First-principles data

Formula & Space group & Case & Functional & Remark & Result \\
\hline
WMo$_{2}$N$_{3}$ (tungsten molybdenum nitride) & No. 36 & at 7.5 GPa & r²SCAN & - & mean density of states in a window of roughly ±0.4 eV centred on E$_{F}$ 0.436 states/eV per atom \\
intermetallic YScNi$_{2}$Ga$_{10}$ & No. 47 & - & GGA-PBEsol & - & mean density of states in a window of roughly ±0.4 eV centred on E$_{F}$ 0.359 states/eV per atom \\
ZrPt$_{7}$Si$_{5}$Ge$_{3}$ & No. 6 & - & LDA & - & mean density of states in a window of roughly ±0.4 eV centred on E$_{F}$ 0.321 states/eV per atom \\
HfZr$_{4}$TiN$_{6}$ (hafnium zirconium titanium nitride) & No. 8 & -3.6% (100) biaxial strain, out-of-plane dimension fixed & GGA-PBEsol & - & mean density of states in a window of roughly ±0.4 eV centred on E$_{F}$ 0.275 states/eV per atom \\
intermetallic Sc$_{5}$Pb$_{3}$ & No. 193 & - & r²SCAN & - & mean density of states in a window of roughly ±0.4 eV centred on E$_{F}$ 0.653 states/eV per atom \\
GeSi$_{5}$C$_{5}$Sn & No. 156 & (0001)-plane biaxial strain: -1% & revTPSS & - & mean density of states in a window of roughly ±0.4 eV centred on E$_{F}$ 0.130 states/eV per atom \\
intermetallic Fe$_{3}$Co$_{4}$PtPd$_{4}$ & No. 25 & (010)-plane biaxial strain: -2.25% & WC & - & mean density of states in a window of roughly ±0.4 eV centred on E$_{F}$ 0.848 states/eV per atom; spin polarization near E$_{F}$ -51.04 %; largest local spin magnetic moment μ$_{spin}$ 2.977 μ_B \\
HfTi$_{3}$Si$_{4}$ (hafnium titanium silicide) & No. 6 & Pm atomic arrangement with 40% mixed pairs & r²SCAN & - & mean density of states in a window of roughly ±0.4 eV centred on E$_{F}$ 0.352 states/eV per atom; energy relative to the P21/m ordering -0.060 meV/atom \\
Nb$_{2}$SSe$_{3}$ & No. 187 & (0001)-plane biaxial strain: +1.5% & r²SCAN & doubtful & mean density of states in a window of roughly ±0.4 eV centred on E$_{F}$ 0.697 states/eV per atom \\
Hf$_{2}$ZrVTe$_{8}$ (hafnium zirconium vanadium telluride) & No. 164 & - & vdW-DF-cx & - & mean density of states in a window of roughly ±0.4 eV centred on E$_{F}$ 0.448 states/eV per atom; spin polarization near E$_{F}$ 36.47 %; largest local spin magnetic moment μ$_{spin}$ 1.492 μ_B \\
TaNb$_{2}$N$_{3}$ (tantalum niobium nitride) & No. 11 & -1% strain applied along the [001] axis & r²SCAN & - & mean density of states in a window of roughly ±0.4 eV centred on E$_{F}$ 0.392 states/eV per atom; ΔE vs. the undeformed cell 0.724 meV/atom; applied uniaxial stress (σ > 0 for tension) -2.076 GPa \\
ReMoO$_{6}$ (rhenium molybdenum oxide) & No. 90 & -3% (100) biaxial strain, out-of-plane dimension fixed & optB88-vdW & - & mean density of states in a window of roughly ±0.4 eV centred on E$_{F}$ 0.150 states/eV per atom \\
Nb$_{2}$Sn$_{2}$S$_{6}$TeSe & No. 156 & - & GGA-PBE & - & mean density of states in a window of roughly ±0.4 eV centred on E$_{F}$ 0.384 states/eV per atom \\
SnTeO5 & Amm2 & on the lattice of SnWO5 & SCAN & doubtful & mean density of states in a window of roughly ±0.4 eV centred on E$_{F}$ 0.091 states/eV per atom \\
Ag3Cu3Sn2 & Amm2 & +0.5% uniaxial strain along [010] & GGA-PBE & - & mean density of states in a window of roughly ±0.4 eV centred on E$_{F}$ 0.266 states/eV per atom; ΔE vs. the undeformed cell 0.062 meV/atom; applied uniaxial stress (σ > 0 for tension) 0.294 GPa \\
Ag3CuIn8 & C222 & - & GGA-PBEsol & - & mean density of states in a window of roughly ±0.4 eV centred on E$_{F}$ 0.378 states/eV per atom \\
BaMn4O8 & R-3m & - & WC & - & mean density of states in a window of roughly ±0.4 eV centred on E$_{F}$ 0.398 states/eV per atom; spin polarization near E$_{F}$ -99.05 %; largest local spin magnetic moment μ$_{spin}$ 2.340 μ_B \\
Sn$_{7}$Si$_{5}$ (tin silicide) & No. 156 & (0001)-plane biaxial strain: -2% & revPBE & - & mean density of states in a window of roughly ±0.4 eV centred on E$_{F}$ 0.143 states/eV per atom \\
CuIn$_{5}$O$_{8}$ (copper indium oxide) & No. 216 & +0.5% strain applied along the [001] axis & GGA-PBE & - & mean density of states in a window of roughly ±0.4 eV centred on E$_{F}$ 0.230 states/eV per atom; ΔE vs. the undeformed cell 0.086 meV/atom; applied uniaxial stress (σ > 0 for tension) 0.461 GPa \\
NbW$_{2}$MoSe$_{8}$ (niobium tungsten molybdenum selenide) & No. 44 & (010)-plane biaxial strain: +1.5% & r²SCAN & doubtful & mean density of states in a window of roughly ±0.4 eV centred on E$_{F}$ 0.259 states/eV per atom \\
NbW3S8 & Pmm2 & +3.6% biaxial strain in the (010) plane & LAK & - & mean density of states in a window of roughly ±0.4 eV centred on E$_{F}$ 0.195 states/eV per atom \\
VWMo$_{2}$S$_{8}$ (vanadium tungsten molybdenum sulfide) & No. 156 & in the NbWMo$_{2}$S$_{8}$ lattice & GGA-PBE & - & mean density of states in a window of roughly ±0.4 eV centred on E$_{F}$ 0.141 states/eV per atom; spin polarization near E$_{F}$ -29.34 %; largest local spin magnetic moment μ$_{spin}$ 1.042 μ_B \\
TiV$_{3}$O$_{8}$ (titanium vanadium oxide) & No. 8 & (001)-plane biaxial strain: -3.6% & GGA-PBEsol & - & mean density of states in a window of roughly ±0.4 eV centred on E$_{F}$ 0.397 states/eV per atom; spin polarization near E$_{F}$ 80.08 %; largest local spin magnetic moment μ$_{spin}$ 1.057 μ_B; ΔE vs. the undeformed cell 30.93 meV/atom; average in-plane normal stress (+ tensile, − compressive) -11.52 GPa \\
spinel iron thiochromite & No. 227 & (001)-plane biaxial strain: -1.5% & GGA-PBE & not the ground state; doubtful & mean density of states in a window of roughly ±0.4 eV centred on E$_{F}$ 0.662 states/eV per atom; spin polarization near E$_{F}$ -36.92 % \\
TaNb3N4 & Pmm2 & - & r²SCAN & - & mean density of states in a window of roughly ±0.4 eV centred on E$_{F}$ 0.496 states/eV per atom \\
Nb$_{4}$AlC$_{3}$ MAX phase & - & at 4 GPa & GGA-PBEsol & - & mean density of states in a window of roughly ±0.4 eV centred on E$_{F}$ 0.285 states/eV per atom \\
ZnNi$_{2}$O$_{4}$ (zinc nickel oxide) & No. 74 & - & GGA-PBE & - & mean density of states in a window of roughly ±0.4 eV centred on E$_{F}$ 0.548 states/eV per atom; spin polarization near E$_{F}$ 9.25 %; largest local spin magnetic moment μ$_{spin}$ 1.031 μ_B \\
TiNb5N6 & Cmmm & - & LDA & - & mean density of states in a window of roughly ±0.4 eV centred on E$_{F}$ 0.478 states/eV per atom \\
Co6GeSi5 & Pmm2 & -2.25% uniaxial strain along [001] & LAK & - & mean density of states in a window of roughly ±0.4 eV centred on E$_{F}$ 0.393 states/eV per atom; spin polarization near E$_{F}$ -39.22 %; largest local spin magnetic moment μ$_{spin}$ 0.816 μ_B \\
ZrWGe$_{4}$ (zirconium tungsten germanide) & No. 3 & - & optB88-vdW & - & mean density of states in a window of roughly ±0.4 eV centred on E$_{F}$ 0.352 states/eV per atom \\
LiVF$_{4}$ (lithium vanadium fluoride) & No. 109 & - & GGA-PBEsol & doubtful & mean density of states in a window of roughly ±0.4 eV centred on E$_{F}$ 0.510 states/eV per atom; spin polarization near E$_{F}$ 100 % \\
HfTiTa$_{2}$Nb$_{2}$C$_{6}$ & No. 156 & - & LDA & - & mean density of states in a window of roughly ±0.4 eV centred on E$_{F}$ 0.304 states/eV per atom \\